First-principles data

With WC, we obtain for TiV2Cu (No. 216) a theoretical band gap of 0.00 eV.
Calculations on ZnPbO3 (No. 148) with HISS yield a theoretical band gap of 2.17 eV.
With r2SCAN, we obtain for TiPtGe (No. 194) a theoretical band gap of 0.00 eV.
Calculations on Sr2CaGaN3 (P4/mmm) with r²SCANh yield a theoretical band gap of 0.43 eV.
With HSE06, we obtain for KTlPb2Cl6 (No. 146) a theoretical band gap of 3.84 eV.
With HSE06, we obtain for LuLi5F8 (No. 119) (remark: doubtful: two programs disagree under PBEsol) a theoretical band gap of 9.99 eV.
Calculations on H2HgF4 (C2/m) (at 3 GPa) with r2SCAN yield a theoretical band gap of 2.83 eV.
Calculations on LiIrTe2 (No. 166) with HSE06 yield a theoretical band gap of 1.00 eV.